1. Ca2HFBrCl [I2_12_12_1, orthorhombic]: r2SCAN+D3(BJ) mean atomic volume 18.2 Å3/atom
2. Zn3Cd3S2Te2Se2 [Pm, monoclinic]: DFT-PBEsol mean atomic volume 25.8 Å3/atom
3. Cd2HgZn3Te6 [P31m]: DFT-PBEsol mean atomic volume 31.1 Å3/atom
4. Pd7Pt2 [P-31m, trigonal]: MACE-MPA-0 (machine-learned potential) mean atomic volume 15.5 Å3/atom
5. CoVGe [Pnma, orthorhombic]: DFT-r2SCAN mean atomic volume 12.6 Å3/atom
6. AlGa3BAs5 [Imm2, orthorhombic]: r2SCAN+D3(BJ) mean atomic volume 20.6 Å3/atom
7. HfNi2Ge2 [P4/nmm, tetragonal]: r2SCAN+rVV10 mean atomic volume 14.3 Å3/atom
8. BZrN2Cl [I-4m2, tetragonal]: DFT-PBEsol mean atomic volume 13.5 Å3/atom
9. Al8PtNiCo4Ru2 [I4/mmm, tetragonal]: PET-OMat-S (machine-learned potential) mean atomic volume 12.6 Å3/atom
10. RhPd4 [R-3m]: DFT-r2SCAN mean atomic volume 14.7 Å3/atom
11. Cu3Cd2Si [P6_3/mmc, hexagonal]: DFT-r2SCAN mean atomic volume 14.6 Å3/atom
12. PdPtTe3S [P3m1, trigonal]: rev-vdW-DF2 mean atomic volume 23.7 Å3/atom
13. IrRuBaO6 [P312, trigonal]: DFT-PBEsol mean atomic volume 14.7 Å3/atom
14. La2In [Pnma]: DFT-PBEsol mean atomic volume 31.1 Å3/atom
15. Ta3NbRu4 [I4/mmm]: DFT-r2SCAN mean atomic volume 15.8 Å3/atom
16. Co3Si4 [C2/m]: DFT-PBEsol mean atomic volume 12.2 Å3/atom